Calculated properties

compound, space group, case, method, result
BaU4Pt5, Cmcm, -, r2SCAN meta-GGA, calculated density 14.06 g/cm^3; energy relative to the most stable decomposition products 22 meV atom⁻¹; E_coh 6.06 eV/atom; density of states at the Fermi energy 1.12 per eV per atom
AlCoO₃(112̄0) surface, No. 148, NSP calculation, r2SCAN meta-GGA, surface energy per unit area 2.39 J/m²
TaGaGd₂O₇, No. 74, -, r2SCAN meta-GGA, volume per atom 12.3 Å³ per atom
Mg4ZnO5, C2/m, -, DD-r2SCANH with spin-orbit coupling, offset of the lowest direct gap above the band gap computed with DD-r²SCANH 0.33 eV
GaFeLa₂O₆, No. 14, -, HSE06 hybrid DFT, heat of formation -2.76 eV/atom
Ag₁₀TcP₄O₁₆F, No. 82, -, HSE06 hybrid DFT, calculated bandgap energy 2.41 eV
Co₅Fe₃(221) surface, No. 65, -, r2SCAN meta-GGA, electron work function 4.87 eV
Pd₂NiSc₃, No. 123, -, r2SCAN meta-GGA, shear modulus of elasticity 43 GPa; E-modulus 116 GPa